Calculated properties

Cu2GeSe3 in P31m | HSE06 (remark: doubtful: it includes the strain energy of another functional's geometry) | energy relative to the Imm2 phase: 105.9 meV/atom